DFT results

We ran LDA on anatase TiO2 with 1 Al for Ti and 1 P for Ti in 16 formula units (lowest arrangement found, stress-free, space group P1, the ideal anatase cell's axes a ≤ b, single domain at 0 K and fixed strain) (remark: the same calculation in r2SCAN+rVV10 missed its lab check; the cell is polar, so this may be a frozen ferroelectric's response) and found that its static k-value in the a direction is 39.6.